* Cs2Pb2Br3I3 (Cmmm), +1.5% biaxial strain in the (010) plane: PBEsol longest distance from Br to its first shell of neighbours 3.037 Å, strain normal to the (010) plane -0.302 %